Calculated properties

formula, space group, case, theory, remark, result
3C-SiC, F-43m, "Ru on C's site, neutral, 1e20 defects/cm³", PBEsol (partly with r²SCAN force constants) + T-matrix and Boltzmann transport, "the same calculation in r2SCAN missed its lab check; may not be converged in the phonon mesh; from a small supercell, whose images affect the defect strongly", "κL (300 K, boundary MFP 20 nm) 28.3 W/m·K; κL (300 K, boundary MFP 100 nm) 61.5 W/m·K; κL (300 K, boundary MFP 1000 nm) 102 W/m·K"
monoclinic Ga2O3, -, "Ga-site Fe (Fe_Ga), octahedral Ga site, charge +2, 3 unpaired electrons, no free-carrier scattering, 1e20 defects/cm³, averaged over directions", HSE06 (partly with r²SCAN force constants) + T-matrix and Boltzmann transport, the same calculation in r2SCAN missed its lab check on dopants that give free carriers; the defect's scattering is probably a little low; leaves out scattering by the defect's spin or reorientation; the change in the bonds probably reaches beyond the atoms calculated, "κL (300 K, boundary MFP 20 nm) 5.08 W/m·K; κL (300 K, boundary MFP 100 nm) 7.96 W/m·K; κL (300 K, boundary MFP 1000 nm) 11.9 W/m·K"
C, Fd-3m, "I on C's site, charge +1, no free-carrier scattering", PBEsol (partly with r²SCAN force constants) + T-matrix and Boltzmann transport, "the same calculation in r2SCAN missed its lab check on dopants that give free carriers; rough, as it's largely extrapolated to long waves; from a small supercell, whose images affect the defect strongly; the force constants are rough", phonon thermal conductivity at 300 K and a defect density of 1 × 10²¹ cm⁻³ 85.9 W/m·K
wurtzite AlN, P63mc, "C on N's site, charge -1, no free-carrier scattering, 1e20 defects/cm³", r²SCAN + T-matrix and Boltzmann transport, this method missed its lab check on dopants that give free carriers; the defect's scattering is probably a little low; the change in the bonds probably reaches beyond the atoms calculated, κ_lat perpendicular to c at 300 K 314 W/m·K; lattice thermal conductivity along the c axis at 300 K 282 W/m·K